- Y4O3 (space group I4/mmm, tetragonal): PBEsol calculated band gap 0.00 eV
- C4H5IN2O (space group P-1, triclinic), pressure: 4 GPa: PBE0-1/3 calculated band gap 5.84 eV